Computed values

| Formula | Space group | System | Method | Remark | Result |
|---|---|---|---|---|---|
| reaction IrCp(CO)2* → IrCp(CO)* + CO* on Ir(111) precovered with 5.6 CO per nm² | - | 1.61 nm² cell | RPBE//rev-vdW-DF2 | - | transition-state energy relative to the gas-phase reactant 0.76 eV |
| GaN (gallium mononitride) | P63mc, #186 | substitutional Be on the Ga site at a perfect basal ⟨a⟩ screw dislocation, Burgers vector 1/3⟨11-20⟩, line along ⟨11-20⟩, core structure: shuffle set, in the middle of a six-membered ring, one defect per 12.7 Å of line | DFT-r2SCAN | this method missed its lab check in Si | binding energy to the dislocation (positive = attractive) at a Fermi level 0.16 eV above the VBM 1.16 eV; binding energy to the dislocation (positive = attractive) at a Fermi level 2.15 eV above the VBM 0.71 eV |
| amorphous InGaZnO4 with 6.9 OH/nm² | - | band of the bend of OH bonded to two Zn (the higher in wavenumber of 2 such; one mode per cell) at the reacting site after the step O-MoO2Cl* + H2O → O-MoO2(OH)* + HCl (earlier: MoO2Cl2 binds at O-H and loses Cl as HCl), 1.2 nm² cell | r²SCAN+rVV10 | such values missed their lab check in r2SCAN+rVV10; one small patch, and a learned potential made the glass; the product may have lower forms | band position (harmonic approximation) 945 cm^-1; harmonic frequency of the deuterated isotopologue (D replacing H) 687 cm^-1 |
| RuTi | Pm-3m | Ag on Ti's site | DFT-r2SCAN | not checked against measurements; may not be converged with the cell's size | Ag impurity formation energy, referenced to bulk Ag and bulk Ti 2.84 eV |
| amorphous In-Ga-Zn-O (In:Ga:Zn = 3:2:1) | - | Ga atom (bonded to 4 O; 3.25 Å from the defect) at an O vacancy holding one H (charge -1; as H on metal; the missing O was bonded to 2 In and 1 Ga; nearest metals In at 1.9 Å, In at 2.1 Å, Ga at 2.4 Å, Ga at 3.3 Å and Ga at 3.4 Å) | LAK on r²SCAN geometries | such values missed their lab check; a learned potential made the glass; it may ionize in a larger cell; metals trap two of the electrons, and in HSE06 such forms are almost never as stable as charge +1 | C_Q(⁷¹Ga) -19.9 MHz |
| monoclinic hafnium(IV) oxide | - | Mg–Ti complex (Mg_Hf–Ti_Hf), net spin 1 μB at charge -1 and 0 μB at charge -2 | DFT-HSE06 | one charge is never the lowest (negative U); the host also self-traps holes; from an extrapolated curve; such barriers missed their lab check, and real ones can be far lower | classical hole trapping barrier from configuration-coordinate potential energy curves, defect charge -2 before capture 0.00 eV; activation barrier for capture of a hole at charge -2, Marcus model 0.01 eV |
| reaction Rh(cod)(Cp)* → Rh(cyclo[CCHCHCHCH])(cod)* + H* on Rh(211) precovered with 11.2 H per nm² | - | 1.78 nm² cell, cod: 1,5-cyclooctadiene | harmonic transition-state theory on rev-vdW-DF2 | this method missed its lab check on clean surfaces' barriers; an adsorbate's ring lies on the surface, and has nearly left its metal; may be too fast, as any rise to the separated fragments isn't counted | log10(kf/s⁻¹) at 200 °C 2.3; log10(kf/s⁻¹) at 300 °C 4.1; log10(kf/s⁻¹) at 400 °C 5.4 |
| amorphous In-Ga-Zn-O (In:Ga:Zn = 2:3:1) | - | O atom (bonded to 3 In and 1 Zn; 3.48 Å from the defect) at interstitial H (charge -1; as H on metal; nearest metals In at 1.8 Å, Zn at 1.9 Å, Ga at 2.3 Å, In at 2.6 Å and In at 3.5 Å) | HSE06 on r²SCAN geometries | such values missed their lab check; a learned potential made the glass; usually not the lowest form at this charge; includes a lasting rearrangement of the glass | C_Q (e²qQ/h) of ¹⁷O 1.21 MHz |
| gaseous (SiF3)2O | - | name: hexafluorodisiloxane | binary-encounter-Bethe (BEB) theory on G0W0 levels//ωB97X-D3(BJ) | not checked against measurements | electron ionization (EI) cross-section peak energy 116 eV |
| B-diniobium pentoxide | - | Sr atom occupying a Nb lattice site | r²SCAN with HSE06 band edges | the host's gap is unsure; the carriers probably lie mostly on the host's atoms | transition level (+3/+1) above Ev 1.11 eV; transition level (+3/+1) below Ec 2.95 eV; transition level (−1/−3) above Ev 1.90 eV; transition level (−1/−3) below Ec 2.16 eV |
| diamond cubic Si | Fd-3m | Sc on Si's site, charge -1 | r²SCAN + T-matrix | not checked against measurements; its structure depends on the supercell's size | first (lowest) phonon-scattering resonance frequency, from phase shifts, whether sharp or broad 2.3 THz |
| zinc-blende gallium monophosphide | F-43m, #216 | Mn atom occupying a Ga lattice site, net spin 4 μB at charge 0 and 5 μB at charge -1 | DFT-HSE06 | such values missed their lab check | emission linewidth at 0 K for electron capture by the 0 charge state 0.13 eV; photoluminescence linewidth at 0 K for recombination of a valence-band hole with the defect in charge state -1 0.11 eV |
| zinc-blende indium monophosphide | F-43m, #216 | Mg–P complex (Mg_In–P_In), charge +1, Cs symmetry, local vibrational mode: the 5th highest of 12 found about its light atoms | DFT-r2SCAN | further local modes may be missing; may lie within the host's longitudinal optical band | KE(defect Mg)/KE(mode) 0.31; mode KE fraction on one P (2.55 Å from defect Mg) 0.18; kinetic energy fraction of the mode localized on the larger contributor of the 2 P neighbors at 2.50 Å from the defect Mg 0.13; lower of the kinetic energy distribution (KED) fractions for the 2 phosphorus atoms 2.50 Å from the defect's magnesium 0.12; KE(defect P)/KE(mode) 0.02; angle between ⟨100⟩ and the displacement of the defect Mg atom 23 degrees |
| molecular O2 at an interstitial site in a-In-Zn-O (In:Zn atomic ratio 1:5) | - | at a site beside a void where it rests at charge 0 as a triplet O2 molecule, with O bonded to Zn at 2.33 Å, Zn at 2.38 Å, Zn at 2.41 Å, and O bonded to Zn at 2.23 Å, Zn at 2.45 Å, Fermi level at the conduction band minimum, against O2 gas | HISS | a learned potential made the glass; not checked against measurements, and a related check on crystals missed; without dispersion; one site in one model | formation energy in charge state -1 0.70 eV; formation energy in charge state -2 0.06 eV |
| amorphous In-Ga-Zn oxide (In:Ga:Zn = 5:1:6) | - | O atom (bonded to 1 In and 3 Zn; 3.33 Å from the defect) at an O vacancy with one H 2.7 Å away (charge -1; as H on metal; the missing O was bonded to 1 In and 3 Zn; the metals nearest to the vacant site are Zn at 1.6 Å, Zn at 1.8 Å, In at 2.0 Å, Zn at 2.2 Å and Zn at 3.1 Å) | HSE06 on r²SCAN geometries | such values missed their lab check; a learned potential made the glass; it may ionize in a larger cell; metals trap two of the electrons, and in HSE06 such forms are almost never as stable as charge +1 | C_Q (e²qQ/h) of ¹⁷O -2.97 MHz |
| interface model of orthorhombic Hf0.5Zr0.5O2(100) on a-SiO2 | - | Si atom (bonded to 4 O at 1.58 to 1.70 Å; 1.0 Å from the defect's centre; 1.0 Å into the amorphous SiO2 from the interface) at an O vacancy with added 2 H (charge +2; 0.7 Å into the amorphous SiO2 from the interface) in a stack | HSE06 ΔSCF | atoms' shifts narrowly missed their lab check; one small model of the interface; the alloy is an ordered stand-in; includes a wider rearrangement of the stack; the frozen core made Si's shifts 12% too large in test molecules | Si 2p chemical shift from the average binding energy in the bulk-like region of the amorphous SiO2 in the absence of the defect 0.63 eV |